{"formula": "a Si dangling bond (backed by three Si) near the interface of HfSiO4 on Si(001)", "case": "0.6 Å into the Si from interface 1, the upper (001) face of Si against HfSiO4, total charge 0, reaction: Si-H → H in one of that atom's back bonds", "xc": "r²SCAN + harmonic transition-state theory", "remark": "one path at one site in one model; only H's modes are counted, with one too many at the saddle; no tunnelling; the same calculation in HSE06 missed its lab check", "kinetic isotope effect on the forward rate, hydrogen over deuterium (at 125 °C)": 1.3, "kinetic isotope effect on the forward rate, hydrogen over deuterium (at 400 °C)": 1.1, "kinetic isotope effect on the reverse rate, hydrogen over deuterium (at 125 °C)": 1.1, "kinetic isotope effect on the reverse rate, hydrogen over deuterium (at 400 °C)": 1.0}